Formula; Symmetry; Case; Method; Remark; Result
intermetallic Zr4IrPt; P4/mcc, No. 124; -; HSE06; doubtful: the average over energy may be far from the value at the Fermi level itself, and can even change the other way; DOS near E_F (about ±0.4 eV) 0.880 states/eV per atom
TiFeCoSn; F-43m; (110) surface, 6.3 Å film; r2SCAN; doubtful; total magnetic moment per atom 0.81 μB per atom
intermetallic Ag6InAu; P4/mmm, No. 123; -; r2SCAN; -; "DOS near E_F (about ±0.4 eV) 0.275 states/eV per atom; alloy formation enthalpy from the Pm-3m parent compounds Ag3In and Ag3Au -2.181 meV/atom"
YB; R-3m; neutral Y vacancy, 28-atom cell, B-rich; r2SCAN+D3(BJ)-ATM; -; ΔE_f 1.83 eV
Al5NP3As; Imm2; (010) surface, 7.5 Å film; TASK; -; ionization potential (IP) 5.37 eV
α-copper(II) orthovanadate; P-1, No. 2; manganese substitutional on copper (4-fold site), 1 in 6; HSE06; doubtful: it includes the strain energy of another functional's geometry; substitution energy -1.59 eV
CaBiO3 (calcium bismuth oxide); R3, No. 146; -; DD-RSH-CAM; -; "computed max. energy gap near E_F 4.034 eV; computed occupied-unoccupied gap 4.034 eV"
Tl2CuAsO4; P21, No. 4; phosphorus substitutional on arsenic, 1 in 4; CAM-B3LYP; -; "computed max. energy gap near E_F 6.157 eV; computed occupied-unoccupied gap 6.157 eV"